Computed values

Formula	Case	Method	Remark	log10(reaction probability per collision from the gas) at 300 °C, site blocking by the layer ignored
dissociation of adsorbed CH3CH2OH into adsorbed CH2CH2OH and H on CH2CHCH2-precovered Ru(0001) (2.9 CH2CHCH2 per nm²)	slab area 1.02 × 10⁻¹⁴ cm² per cell	harmonic transition-state theory on rev-vdW-DF2	this method missed its lab check on clean surfaces' barriers; any barrier to entering the layer is left out	-5.9